Computed values

Randomly placed In atoms on Al sites in Al (Fm-3m) (5.8 per 100 lattice sites) was studied in PBEsol, where its r.m.s. atomic displacement √⟨u²⟩ relative to the lattice sites equals 0.08 Å and its maximum principal strain across cells, referenced to the volume-matched perfect crystal, with an uncertainty of up to 2 percentage points equals 0.3 %.
Randomly distributed Al vacancies in RuAl (#221) (2.8 per 100 lattice sites, or 6% of the Al sites, begun with parallel moments) was studied in PBEsol (remark: relaxed without spin), where its r.m.s. atomic displacement √⟨u²⟩ relative to the lattice sites equals 0.08 Å and its maximum principal strain across cells, referenced to the volume-matched perfect crystal, with an uncertainty of up to 2 percentage points equals 0.1 %.
Within PBEsol, randomly distributed substitutional F on Si sites in TiSi2 (#70) (6.2 per 100 lattice sites, or 9% of the Si sites) (remark: many defects may have changed form on relaxing) is found to have a r.m.s. atomic displacement √⟨u²⟩ relative to the lattice sites of 0.25 Å and a maximum principal strain across cells, referenced to the volume-matched perfect crystal, with an uncertainty of up to 2 percentage points of 0.7 %.
Within PBEsol, anti-site disordering in CoSi (#198) (long-range order parameter 0.90, where 1 is ordered and 0 random, begun with parallel moments) is found to have a r.m.s. atomic displacement √⟨u²⟩ relative to the lattice sites of 0.14 Å and a maximum principal strain across cells, referenced to the volume-matched perfect crystal, with an uncertainty of up to 2 percentage points of 0.6 %.